Computed values

Crystal; Space group; System; Theory; Remark; Result
VCoGe; Pnma; -2.4% biaxial strain in the (001) plane; PBEsol; doubtful: the average over energy may be far from the value at the Fermi level itself, and can even change the other way; DOS near EF (about ±0.4 eV) 0.910 states/eV per atom
FePt3Cu2; P4/mmm; -; HSE12s; -; "DOS near EF (about ±0.2 eV) 0.155 states/eV per atom; degree of spin polarisation around EF 6.44 %; maximum spin magnetic moment on a single atom 3.933 μB"
In2Te3; I41md; -; r2SCAN; -; median energy of optical transitions 4.414 eV
RbZnInCl6; P312; -; optPBE-vdW; -; formation enthalpy -1.52 eV/atom